Calculated properties

crystal	case	functional	remark	result
indium gallium oxide (amorphous, 1 In per 5 Ga)	O atom (neighbours Ga at 1.87 Å (which has 4 O), Ga at 1.89 Å (4 O), In at 2.17 Å (4 O); 6.4 Å from the defect) at an O vacancy holding one H (charge 0; as H on metal; the missing O was bonded to 1 In and 2 Ga; nearest metals Ga at 1.9 Å, In at 2.2 Å, Ga at 2.3 Å, Ga at 3.1 Å and Ga at 3.5 Å)	HSE06 on r²SCAN geometries	a learned potential made the glass; this form is never the stable one in HSE06	integrated s spin density within the atom's PAW sphere 0.008 electrons; p-orbital spin population in the atom's PAW sphere 0.046 electrons
amorphous indium gallium zinc oxide with an atomic ratio of In:Ga:Zn = 1:1:4	Zn atom (neighbours O at 2.01, 2.05 and 2.13 Å; H at 1.64 Å; nearest metal Zn at 2.79 Å; 1.64 Å from the defect) at an O vacancy with one H 2.3 Å away (charge 0; as H on metal; the missing O was bonded to 1 In and 3 Zn; the metals nearest to the vacant site are Zn at 1.7 Å, Zn at 1.8 Å, Zn at 1.8 Å, In at 2.3 Å and Ga at 3.6 Å)	LAK on r²SCAN geometries	a learned potential made the glass; it may ionize in a larger cell; this form is never the stable one in HSE06	integrated s spin density within the atom's PAW sphere -0.007 electrons; p-orbital spin population in the atom's PAW sphere 0.005 electrons; d-orbital spin population in the atom's PAW sphere 0.019 electrons